Calculated properties

- Y2ZrO5 (Pnma, no. 62): DFT (r2SCAN) shear elastic modulus 104 GPa, E-modulus 263 GPa
- Hf3Ni4Ge4 (Immm, no. 71): DFT (r2SCAN) shear elastic modulus 96 GPa, E-modulus 244 GPa
- KNa2AuO2 (Pnnm): DFT (r2SCAN) shear elastic modulus 21 GPa, E-modulus 53 GPa
- SrMgCl4 (I41/a): DFT (r2SCAN) shear elastic modulus 12 GPa, E-modulus 33 GPa
- Hf4GaC3 (P63/mmc, no. 194): DFT (r2SCAN) shear elastic modulus 144 GPa, E-modulus 343 GPa
- CaLaCoNbO6 (Pc): r2SCAN+U shear elastic modulus 67 GPa, E-modulus 177 GPa
- Chevrel-phase Mo3Se4: DFT (r2SCAN) shear elastic modulus 20 GPa, E-modulus 50 GPa
- KBe2(BO3)F2 (R-3c): DFT (r2SCAN) shear elastic modulus 41 GPa, E-modulus 98 GPa
- NiMn2V3(PO4)6 (R3): r2SCAN+U shear elastic modulus 57 GPa, E-modulus 149 GPa
- γ-CaSO4 (P6222, no. 180): r2SCAN+rVV10 shear elastic modulus 39 GPa, E-modulus 99 GPa [expt.: CaSO4 (anhydrite, Cmcm): shear modulus = 29.3 GPa (298 K, Voigt-Reuss-Hill average), Young's modulus = 79 GPa]
- ThRh4Zn3 (R-3m): DFT (r2SCAN) shear elastic modulus 36 GPa, E-modulus 101 GPa
- Na3YSi6O15 (C2/m, no. 12): DFT (r2SCAN) shear elastic modulus 38 GPa, E-modulus 98 GPa